{"formula": "Ti2Fe", "sg": "I4/mmm, #139", "xc": "r2SCAN", "average volume per atom [Å³ per atom]": 14.0}
{"formula": "silver monochloride(11-20)", "sg": "R3m, #160", "case": "thickness t = 4.2 Å", "lab value": "AgCl (Fm-3m): electron affinity = 3 eV", "xc": "r2SCAN", "CBM depth below vacuum [eV]": 3.80}
{"formula": "Ti5In4(1 1 0)", "sg": "I4/mmm, #139", "case": "thickness t = 21.4 Å", "xc": "HSE06", "work function Φ [eV]": 4.57}
{"formula": "full-Heusler MnCo2Sn", "case": "Mg replacing Sn, 1 in every 8 substituted", "xc": "MS-B86bl", "remark": "doubtful: it includes the strain energy of another functional's geometry", "substitution energy [eV]": 1.35}
{"formula": "Sc5GeTe4(1 0 0)", "sg": "I4/m, #87", "case": "thickness t = 13.7 Å", "xc": "HSE06", "work function Φ [eV]": 3.08}
{"formula": "Sc4AgAl3", "sg": "Pmmm, #47", "case": "neutral Sc antisite on the Al site (site 1 of 2), 32-site supercell, all Δμ = 0 relative to the elemental phases", "xc": "PBEsol", "ΔE_f [eV]": 1.09}
{"formula": "MnFe2Si", "sg": "Fm-3m", "case": "As substituting for Fe, 1 in 16", "xc": "optPBE-vdW", "remark": "doubtful: it includes the strain energy of another functional's geometry", "substitution energy [eV]": 2.80}
{"formula": "hexagonal close-packed elemental tin(0001)", "case": "thickness t = 21.3 Å", "lab value": "Sn (I41/amd): work function = 4.3 eV (clean surface)", "xc": "HSE12", "work function Φ [eV]": 3.94}
{"formula": "magnesium orthovanadate(0001)", "sg": "R-3m, #166", "case": "thickness t = 9.1 Å", "xc": "TASK", "CBM depth below vacuum [eV]": 5.17}
{"formula": "NbSe2Br2", "sg": "C2/m, #12", "xc": "r²SCAN+D3(BJ)", "calculated E_g^dir [eV]": 1.130}
{"formula": "Mg5Rh6Te", "sg": "Cmmm, #65", "xc": "r2SCAN", "a-axis length [Å]": 4.402, "unit-cell edge length b [Å]": 13.18, "unit-cell edge length c [Å]": 6.200, "volumetric mass density [g/cm^3]": 8.004, "mean nearest-neighbour distance [Å]": 2.656, "shortest interatomic distance d_min [Å]": 2.639}
{"formula": "Zn3GeSb4", "sg": "I-42m, #121", "case": "neutral Ge antisite on the Zn site (site 1 of 2), 32-atom supercell", "xc": "HSE06", "density of states N(E) averaged over approximately E_F ± 0.4 eV [states/eV per atom]": 0.354}
{"formula": "RaSr2Cd6As6", "sg": "P-31m, #162", "xc": "PET-MAD-S 1.6 (machine-learned potential)", "incompressibility [GPa]": 47}
{"formula": "SrCa5O6", "sg": "C2/m", "case": "Bi substituting for Ca (site 1 of 3), 1 in 15", "xc": "DD-RSH-CAM", "calculated widest band gap in the vicinity of the Fermi level [eV]": 2.722, "calculated occupied-unoccupied gap [eV]": 2.711, "total magnetization of the cell [μ_B]": 1, "maximum spin magnetic moment on a single atom [μ_B]": 0.203}
{"formula": "SrAgZnSi2", "sg": "I-4m2", "case": "(100) surface, 6.4 Å film", "xc": "r²SCAN+D3(BJ)", "surface energy γ [J m⁻²]": 1.29}
{"formula": "Hf2N2Se", "sg": "Immm", "case": "(010) surface, 12.3 Å film", "xc": "TM", "CBM depth below vacuum [eV]": 3.02}
{"formula": "MgY4In3", "case": "(100) surface slab, around 10 Å thick, {110} surface in the parent cubic setting, substitutional Pb on the outermost In sites", "xc": "PBEsol", "mean nearest-neighbour distance [Å]": 3.167, "separation of the outermost nuclei along the surface normal [Å]": 8.630, "distance from a substituent to the closest unsubstituted atom of the slab [Å]": 3.122}
{"formula": "SrPt4As6", "sg": "C2/c, #15", "case": "Te replacing As (site 1 of 3), 1 in every 24 substituted", "xc": "HSE06", "calculated widest band gap in the vicinity of the Fermi level [eV]": 0.377, "calculated occupied-unoccupied gap [eV]": 0.000}
{"formula": "Ba5SnS6", "sg": "C2/m", "case": "(010) surface, 13.3 Å film", "xc": "PBEsol", "surface energy γ [J m⁻²]": 0.60}
{"formula": "Heusler NbCo2Al", "sg": "Fm-3m, #225", "case": "Zr replacing Nb, 1 in every 8 substituted", "xc": "r2SCAN", "a-axis length [Å]": 5.949, "⟨d_NN⟩ (dopant site, 8-fold coordination) [Å]": 2.627, "volumetric strain based on volume per atom [%]": 0.733}
{"formula": "SrPbTeO6", "sg": "P312", "case": "neutral H interstitial, 27-atom cell, from the pure elements", "xc": "SCAN", "remark": "doubtful: it includes the strain energy of another functional's geometry", "ΔE_f [eV]": -0.15}
{"formula": "Zn4Al3(0001)", "sg": "P63/m, #176", "case": "thickness t = 4.6 Å", "xc": "HLE17", "remark": "doubtful", "density of states N(E) averaged over approximately E_F ± 0.2 eV [states/eV per atom]": 0.508}
{"formula": "SrI2-type europous iodide", "case": "Br replacing I (3-fold site), 1 in every 16 substituted", "xc": "HSE06", "remark": "doubtful: it includes the strain energy of another functional's geometry", "substitution energy [eV]": -0.53}
{"formula": "Fe2CoNi3(0 1 0)", "sg": "Cmmm, #65", "case": "thickness t = 15.7 Å", "xc": "MACE-MPA-0 (machine-learned potential)", "surface energy γ [J m⁻²]": 2.60}